compound; symmetry; case; method; remark; defect formation enthalpy ΔH_f [eV]
CaCu4In; F-43m; neutral In-on-Cu antisite, 24-atom cell, from the pure elements; r2SCAN; -; 0.0
Zn₆S₅Se; C2, #5; neutral S vacancy (site 3 of 3), 36-atom cell, from the pure elements; PBEsol+D3(BJ); doubtful: it includes the strain energy of another functional's geometry; 4.2
InGa₇P₂As₆; P1, #1; neutral As vacancy (site 1 of 6), 32-atom cell, from the pure elements; PET-MAD-S 1.6 (machine-learned potential); -; 2.9
Nb₆Si₅; C2/c, #15; neutral Si vacancy (next to 8 Nb and 2 Si), 44-atom cell, Si-rich; BEEF-vdW; doubtful: it includes the strain energy of another functional's geometry; 2.7
AgNiSO4F; P-1; neutral Ni vacancy (site 1 of 2), 32-atom cell, from the pure elements; MS-PBEl; doubtful: it includes the strain energy of another functional's geometry; 3.2
Ti2IrRh9; P4/mmm; neutral Ir vacancy, 48-atom cell, from the pure elements; HSE06; doubtful: it includes the strain energy of another functional's geometry; 1.5
SrCaIr₂Si₂; P4mm, #99; neutral antisite Ca on the Sr sublattice, 24-atom cell, from the pure elements; r2SCAN; -; -0.1
In₆GaP₅As₂; Cm, #8; neutral In vacancy (site 3 of 6), 42-atom cell, from the pure elements; PET-OMAD-S+D3(BJ) (machine-learned potential); -; 2.6
Ca₃RhFeO₆; R-3c, #167; neutral O vacancy, 44-atom cell, from the pure elements; r2SCAN; -; 3.8
In3AlAs2Sb2; P1; neutral Sb vacancy (next to 1 Al and 3 In), 32-atom cell, from the pure elements; r2SCAN+D4; -; 2.6
ordered Ta₀.₅Nb₀.₅C; P-1, #2; neutral C vacancy (site 2 of 5), 32-atom cell, from the pure elements; HSE06; doubtful: it includes the strain energy of another functional's geometry; 0.3
TaMoSe2Te2; P3m1; neutral Mo vacancy (next to 6 Te), 36-atom cell, from the pure elements; PET-OMat-S (machine-learned potential); doubtful: it includes the strain energy of another functional's geometry; 3.0